First-principles data

HSE06 run on self-trapped holes (a peroxide at charge +2) in amorphous Ga-Zn oxide (Ga:Zn = 1:5), on atoms within a few Å of an O site at the top of the valence band, originally bonded to Zn at 1.90 Å, Zn at 1.98 Å, Zn at 1.98 Å, Zn at 2.01 Å, Fermi level at the conduction band minimum, against the perfect film (remark: a learned potential made the glass; not checked against measurements, and a related check on crystals missed; one site in one model) finished: formation energy (charge +2) = 3.44 eV